orthorhombic ordered Ta0.5Nb0.5Ga3 in Cmme, No. 67 (2 + 2 superlattice) was studied in GGA-PBE, where its average distance from Ta to its 12 nearest neighbors equals 2.843 Å.